DFT results

Within r2SCAN+rVV10, the PrH2(111)/K2Te(111) interface is found to have a shortest interfacial contact distance of 2.51 Å and an interface dipole of 1.82 eV.
Within r2SCAN+rVV10 with HSE06 band edges, Pb(100) on a BaAu2O4(112) substrate (remark: this method failed a lab check: a barrier's change between two metals on one substrate) is found to have an n-type SBH of 1.20 eV and a p-type SBH of 1.81 eV.
low-cristobalite GaPO4 was studied in HSE06, where its n-type Fermi surface complexity factor Nv*K* from HSE06 equals 1, its me* (HSE06, lightest direction) equals 0.53 m_e, its HSE06 electron effective mass along the heaviest direction equals 0.54 m_e, its smallest HSE06-calculated vertical energy difference between the electron band and the next band near the CB edge equals 2.5 eV, its assured Fermi surface complexity factor for electrons from HSE06 equals 1 and its assured electron density-of-states effective mass (HSE06) equals 0.52 m_e.
Pnma Mg2SiO4(100) on P42/mnm TiO2(100) was studied in r2SCAN+rVV10, where its ideal work of separation (W_sep) equals 1.73 J m⁻², its shortest interfacial contact distance equals 1.91 Å and its interface dipole equals -2.69 eV.